Computed values

At the DFT-LDA level, CsCl-type KH (Pm-3m) (-2.4% biaxial strain in the (001) plane) shows a lowest optical phonon at the zone centre (negative if imaginary) of 532.5 cm⁻¹, a mean electronic relative permittivity of 3.468, a long-wavelength refractive index (mean over directions) of 1.862 and a birefringence (extraordinary less ordinary index) of 0.010. Experimentally, unstrained KH (Fm-3m) has a refractive index of 1.453 (at 589 nm, 298 K).
At the DFT (PBEsol) level, Ru3CuAl2 (P3m1) (remark: without LO-TO splitting) shows a highest zone-center phonon frequency of 360 cm-1.
At the AM05 level, ordered InAl0.5Ga0.5Se3 (P1) (external pressure of 8 GPa) shows a computed smallest direct gap of 1.079 eV.
At the DFT (PBEsol) level, PtPdK$_4$H$_4$ (Cmmm) shows a bulk modulus of 19 GPa.
At the PET-OMAD-S (machine-learned potential) level, Cd2Mg4S5Se (R3m) shows a shear modulus (Hill average) of 15.79 GPa, a Young's modulus (Hill average) of 43.24 GPa, an elastic constant C11 of 78.23 GPa, an elastic constant C12 of 47.89 GPa, an elastic constant C13 of 39.67 GPa and an elastic constant C33 of 84.63 GPa.
At the mBEEF level, HfRu$_2$Ge$_2$ (I4/mmm) shows a volume of 16.0 Å³/atom.
According to hybrid DFT (HSE06), PbSrBa$_2$Se$_4$ (P2/m) has a computed band gap of 2.90 eV.
At the PET-OMat-S (machine-learned potential) level, In4AlAs4Sb (R3m) (remark: without LO-TO splitting) shows a highest zone-center phonon frequency of 341 cm-1.
At the MACE-MPA-0 (machine-learned potential) level, Ni$_2$PdGe$_4$ (R-3m) (remark: without LO-TO splitting) shows a highest zone-center phonon frequency of 229 cm-1.
According to DFT (PBEsol), Pd$_2$LaSb (R-3m) has a volume of 21.7 Å³/atom.
At the HSE06+D3 level, YFI2 (P63/mmc) (+1.5% biaxial strain in the (11-20) plane) shows a computed band gap of 3.59 eV.
At the DFT (r2SCAN) level, Pb$_2$As$_2$STe$_4$ (R3m) shows a computed smallest direct gap of 0.193 eV.
According to DFT (PBEsol), Ir$_2$Y$_2$Mg (Immm) (at 1.5 GPa) has a density of states within about 0.2 eV of the Fermi level of 0.480 states/eV per atom.
According to GAM, SnGe$_6$Pb (R3m) has a formation energy of 0.16 eV/atom.
At the rVV10 level, BiAsTe$_3$ (Cm) shows a computed band gap of 0.34 eV.
At the DFT (r2SCAN) level, Sr2IrGe (Amm2) shows a phonon-limited resistivity at 300 K of 33.5 μΩ cm.